Calculated properties

PBEsol run on Y3N2 (C2/m, #12) finished: electronic density of states near the Fermi level (within about 0.4 eV) = 0.433 states/eV per atom, max. Γ phonon freq. (computed cell) = 467.6 cm^-1
PBEsol run on Y4Sc (I4/m, #87) finished: lowest zone-centre optic mode frequency (negative when imaginary) = 89.07 cm^-1, ρph(300 K) in the ab plane = 57.51 μΩ-cm, phonon-induced electrical resistivity in the c direction at 300 K = 41.45 μΩ-cm, electron-phonon coupling strength λ = 0.530, electronic MFP λe (T = 300 K) = 2.536 nm